Calculated properties

Crystal	Case	Theory	Remark	Harmonic wavenumber of the highest localised defect vibration (host immobilised) [1/cm]	Bader charge on that Cl atom [e]
Cl_O in a-InGaZnO₄	charge +1, as a chloride ion, with Cl bonded to Zn at 2.29 Å, In at 2.67 Å, In at 2.75 Å	r2SCAN meta-GGA	a learned potential made the glass	283	-0.65